Simulation summary

formula & space group & system & theory & remark & result & experimental value \\
\hline
W$_2$SnHfO$_{10}$ & Pm & - & DFT (PBEsol) & - & CBM effective mass 0.91 m0 & - \\
dyscrasite (Ag$_3$Sb) & Pmm2 & cadmium-for-silver substitution (site 3 of 3), with 16.7% cadmium & PBE+D3(BJ) & - & DOS near E$_F$ (about ±0.4 eV) 0.341 states/eV per atom & - \\
lanthanum hexaboride (LaB$_6$) & Pm$\bar{3}$m & neutral hydrogen at an interstitial site, in the lanthanum-rich limit, using a cell of 28 atoms & PBE+D3(BJ) & doubtful: it includes the strain energy of another functional's geometry & formation energy E$_f$ 1.22 eV & - \\
rammelsbergite (NiAs2) & Pnnm & (010) surface, 8.6 Å film & DFT (PBEsol) & - & ⟨d$_{NN}$⟩ 2.301 angstrom; film thickness t from the outermost nuclear positions 7.246 angstrom; smallest interatomic separation 2.265 angstrom & - \\
HgPt$_2$Se$_3$ & P$\bar{3}$m1 & gold-for-platinum substitution (6-fold site), with 25% gold & r2SCAN meta-GGA & - & a-axis length 7.561 angstrom; length of lattice vector c 5.296 angstrom; mean dopant–neighbour distance over the 6 closest atoms 2.652 angstrom; relative change in mean atomic volume 1.494 % & - \\
blue gold (In$_2$Au) & - & neutral gold vacancy, in the indium-rich limit, using a cell of 24 atoms & MACE-MPA-0 (machine-learned potential) & - & formation energy E$_f$ 0.49 eV & - \\
VNb$_2$Ta$_3$C$_3$ & P3m1 & titanium-for-niobium substitution (site 1 of 2), substituted fraction x = 1/8 & DFT (PBEsol) & - & DOS near E$_F$ (about ±0.4 eV) 0.454 states/eV per atom & - \\
LaSiGeNbO$_8$ & I$\bar{4}$m2 & - & DFT (PBEsol) & - & Voigt–Reuss–Hill shear modulus 52.76 GPa; Hill-averaged Young's modulus 143.5 GPa; elastic stiffness constant C$_{11}$ 293.9 GPa; elastic stiffness constant C$_{12}$ 56.89 GPa; elastic stiffness constant C$_{13}$ 112.2 GPa; elastic stiffness constant C$_{33}$ 442.5 GPa & - \\
HfSiC2 & R3m & (11-20) surface, 6.6 Å film & DFT (PBE) & - & IP 3.79 eV & - \\
Au$_2$Mn & I4/mmm & neutral gold-on-manganese antisite, simulation box of 27 atoms & DFT (PBE) & - & mean outward displacement of first-shell atoms from the defect site 0.041 angstrom; displacement d$_{max}$ of the most displaced host atom 0.052 angstrom & - \\
ordered Sn$_{1.5}$Ge$_{1.5}$N$_4$ & P$\bar{6}$ & oxygen-for-nitrogen substitution (next to 1 Ge and 2 Sn), substituted fraction x = 1/16 & DFT (PBEsol) & - & calculated max. energy gap near E$_F$ 0.364 eV; calculated energy gap between occupied and unoccupied states 0.000 eV & - \\
wurtzite copper(I) chloride & P6$_3$mc & (11$\bar{2}$0)-oriented surface, film thickness 9.3 Å & DFT (PBEsol) & - & IP 5.23 eV & - \\
ordered Bi$_4$Te$_{2.5}$Se$_{0.5}$ & P2/m & - & PBE+D3(BJ) & - & E$_f$ -0.19 eV/atom & - \\
zinc-blende aluminum phosphide & F$\bar{4}$3m & neutral aluminum vacancy, in the phosphorus-rich limit, using a cell of 54 atoms & MACE-MPA-0 (machine-learned potential) & - & formation energy E$_f$ 1.92 eV & - \\
ordered Mg$_{0.25}$Zn$_{0.75}$O & Amm2 & (010)-oriented surface, film thickness 11.7 Å & CHGNet 0.3.0 (machine-learned potential) & doubtful: the cell's symmetry or starting geometry may have kept it from a lower structure & surface formation energy 2.10 J/m² & - \\
PbFCl-type BaFCl & - & (100)-oriented surface, film thickness 8.9 Å & HSE06@PBE & - & IP 7.42 eV & - \\
NbGa3 & I4/mmm & (100) surface, 9.4 Å film & DFT (PBEsol) & - & workfunction 4.51 eV & - \\
Ti$_4$Sb$_3$ & I$\bar{4}$3d & - & optB88-vdW & - & DOS near E$_F$ (about ±0.4 eV) 0.931 states/eV per atom & - \\
titanium disulfide (TiS$_2$) & I4$_1$/amd & gallium-for-titanium substitution, substituted fraction x = 1/8 & DFT (PBEsol) & - & a-axis length 6.822 angstrom; length of lattice vector c 9.638 angstrom; mean dopant–neighbour distance over the 6 closest atoms 2.451 angstrom; relative change in mean atomic volume 0.891 % & - \\
cuprite copper(I) oxide & - & - & HSE03 & - & calculated electronic band gap 1.79 eV & band gap = 2.1 eV (298 K) \\
NiCoSbI & P3m1 & (11$\bar{2}$0)-oriented surface, film thickness 3.9 Å & DFT (PBEsol) & - & workfunction 4.30 eV & - \\
Al$_2$NP & R3m & - & DFT (PBEsol) & - & bulk modulus 109 GPa & - \\
monoclinic zirconium dioxide & - & (010)-oriented surface, film thickness 10.5 Å & DFT-LDA & doubtful: it includes the strain energy of another functional's geometry & surface formation energy 2.61 J/m² & ZrO2 (monoclinic, P21/c): mean surface energy = 3.4 J/m² (surface enthalpy, anhydrous surface, averaged over facets, calorimetry on nanoparticles) \\
diniobium carbide (Nb$_2$C) & Pnma & (100)-oriented surface, film thickness 16.3 Å & PET-OMAD-S (machine-learned potential) & - & surface formation energy 2.97 J/m² & - \\
BiInBa$_2$ & Amm2 & (110)-oriented surface, film thickness 7.2 Å & revPBE & - & CBM depth below vacuum 2.46 eV & - \\
ordered Sn$_{0.5}$Ge$_{0.5}$S & Cm & (010)-oriented surface, film thickness 7.7 Å & DFT (PBEsol) & - & calculated electronic band gap 0.82 eV & - \\
SrS & - & (110) film, about 8 Å thick, with Ba for the outermost Sr & DFT (PBE) & - & calculated smallest valence-to-conduction band gap at the same k-point 2.114 eV & - \\
alpha-Ga2O3 & R-3c & N substituting for O, 4.17% N & HSE06@PBE & - & calculated energy gap between occupied and unoccupied states 2.357 eV; M$_{tot}$ per cell 1 μB; maximum site-projected spin moment 0.269 μB & - \\
HfMoSi & Pnma & (010) surface, 6.9 Å film & DFT (PBE) & doubtful: it includes the strain energy of another functional's geometry & surface formation energy 2.57 J/m² & - \\
2H-tungsten ditelluride & P6$_3$/mmc & two-dimensional (2D) nanosheet, 4-layer & HSE06@PBE & - & calculated smallest valence-to-conduction band gap at the same k-point 1.562 eV & - \\
ScZrRu3Ni3 & P-4m2 & Fe substituting for Ru (next to 4 Ni, 4 Ru and 4 Zr), 16.7% Fe & RPBE & - & DOS near E$_F$ (about ±0.4 eV) 1.055 states/eV per atom; spin polarization around the Fermi energy -0.05 %; M$_{tot}$ per cell 1.797 μB; maximum site-projected spin moment 2.079 μB & - \\
CdBa$_5$O$_6$ & Pmmm & - & DFT (PBEsol) & doubtful & E$_f$ -2.33 eV/atom & - \\